r2SCAN-D4/SMD//B3LYP-D4 run on aqueous oxidation of the SiF2-Si back bond at an edge site of an H-capped Si10 cluster modelling silicon (100), by H2O2 with HF, 3 further explicit waters, etchant at 1 mol/L, its parts already together, multistep oxidation (remark: this method missed its lab check; the change with temperature is unreliable) finished: decadic logarithm of the Eyring–Polanyi rate per bond in s⁻¹ at 80 °C with the pre-formed etchant complex at 1 mol dm⁻³ = 6.3
r2SCAN-D4/SMD//B3LYP-D4 run on Ge-O acid hydrolysis of GeH3-OH by H3O⁺(aq), 3 further explicit waters, etchant at 1 mol/L, associative path (remark: this method missed its lab check; the change with temperature is unreliable) finished: lg(k/s⁻¹) per bond from Eyring theory at 80 °C and c(etchant) = 1 mol/L = 7.2, lg(k/s⁻¹) per bond from Eyring theory at 160 °C and c(etchant) = 1 mol/L = 6.8